{"formula": "additional O atom in a-Cu₅₀Zr₅₀", "case": "ensemble average over cells", "xc": "r²SCAN", "remark": "not checked against measurements; a site's energy may be too low, if the glass itself settled; a most stable site has a host atom moved to another place, and a lower one may have been missed; a learned potential made the glass", "zero-point correction to the solution energy at the most stable site (from triplet O2 gas) [eV]": 0.02, "zero-point correction to the activation energy of diffusion [eV]": -0.01}
{"formula": "an extra Cl atom in amorphous TaC", "case": "mean over cells", "xc": "r²SCAN", "remark": "not checked against measurements; the glass itself settled at a site, which makes this unsure; a cell of the glass isn't fully settled; a most stable site has a host atom moved to another place, and a lower one may have been missed; a site's energy may be too low, if the glass itself settled; a learned potential made the glass", "zero-point vibrational correction to the heat of solution at the most favorable site, from Cl₂ gas [eV]": 0.03}
{"formula": "additional He atom in a-Ti₃₅Al₁₅N₅₀", "case": "ensemble average over cells", "xc": "r²SCAN", "remark": "not checked against measurements; the glass itself settled at a site, which makes this unsure; a most stable site has a host atom moved to another place, and a lower one may have been missed; a learned potential made the glass", "zero-point correction to the solution energy at the most stable site (from He gas) [eV]": 0.07}